Rh4Ir2Pt3 (C2/m, no. 12)
functional: r2SCAN
absorption cross section per particle volume (C_abs/V) for a small sphere immersed in water, 400 to 700 nm: 7.2 μm²/μm³
absorption cross section per particle volume (C_abs/V) for a small sphere immersed in water, 700 to 1350 nm: 1.6 μm²/μm³